Simulation summary

According to HSE06@PBE, the SiGeO4 (010) surface in #65 (9.3 Å thick film) has an EA of 5.30 eV. At the MACE-MPA-0+D3(BJ) (machine-learned potential) level, Cd2Bi2O4BrCl in #6 shows a mean atomic volume of 19.6 Å3/atom.